{"compound": "TiAlScO5", "space_group": "Pnma", "method": "r²SCAN", "shear modulus [GPa]": 84, "E-modulus [GPa]": 218}
{"compound": "Ca3Y2C10", "space_group": "Immm", "system": "(130) surface", "method": "r²SCAN", "surface energy per unit area [J/m²]": 0.78}
{"compound": "uzonite (As4S5)", "method": "a model fitted to full electron-phonon transport (PBEsol, on bands fitted to HSE06's)", "maximum p-type power factor (direction-averaged, from a model fitted to full matrix elements) [μW/(cm K²)]": 3.3}
{"compound": "Na2S3", "space_group": "Imm2", "method": "r²SCAN+rVV10", "cell volume per atom [Å³/atom]": 23.4}
{"compound": "Ga2Zn4As3I5", "space_group": "Pmm2", "method": "r²SCAN, without spin-orbit coupling, averaged at 300 K, over all directions", "average effective mass of holes [m₀]": 0.25}
{"compound": "Sn2TiHfO6", "space_group": "R3m", "system": "gap: G0W0", "method": "derived from HSE06, and from the Bethe-Salpeter equation (on r²SCAN's bands, from G0W0's gap), with any spin-orbit correction", "E_opt (lowest bright exciton, with any SOC correction) [eV]": 3.30}
{"compound": "Sn7Ti6O26", "space_group": "P2_1", "method": "r²SCAN", "net spin moment [μB/atom]": 0.00}
{"compound": "MgSiN2", "space_group": "Pna2_1", "system": "temperature: 300", "method": "Boltzmann equation in PET-MAD, on a structure that the potential relaxed and DFT didn't", "relative coherence contribution to the lattice thermal conductivity at 300 K (BTE, machine-learned potential) [%]": 0.66, "fractional four-phonon scattering rate Γ_4/Γ_tot of heat-carrying phonons at 300 K from the Boltzmann transport equation (BTE) using an ML interatomic potential [%]": 2.3, "MLIP-BTE mean free path Λ_50 at 50% thermal conductivity accumulation at 300 K [nm]": 179.8, "300 K lattice thermal conductivity (LTC) along a from the Peierls–Boltzmann equation using a machine-learned potential [W m⁻¹ K⁻¹]": 47.51, "b-axis lattice thermal conductivity at 300 K (machine-learned interatomic potential, phonon BTE) [W m⁻¹ K⁻¹]": 51.11, "κ_L along c at 300 K (MLIP-BTE) [W m⁻¹ K⁻¹]": 51.66}